Calculated properties

We ran MS2 on CuRh [P4/mmm] and found that its mixing energy relative to Rh and Cu in the Fm-3m structure is 173.6 meV per atom.